Simulation summary

We ran r2SCAN meta-GGA on Ag_{Cu} in Ga2ZnCuRh4 in P4/mmm, No. 123 (site fraction 1/4) (remark: doubtful: the average over energy may be far from the value at the Fermi level itself, and can even change the other way) and found that its electronic DOS in a window of about ±0.4 eV centered on the Fermi energy is 0.590 states/eV per atom.